| formula | space group | functional | result |
|---|---|---|---|
| SrAl | P6_3/mmc, #194 | r²SCAN+rVV10 | electronic DOS at the Fermi energy 0.40 per eV per atom |
| Ag4HfF10 | I4/m, #87 | r2SCAN | Ag 4d projected DOS at the Fermi level (states/eV per Ag atom) 0.98; Hf 5d projected DOS at the Fermi level (states/eV per Hf atom) 0.026; F 2p projected DOS at the Fermi level (states/eV per F atom) 0.17 |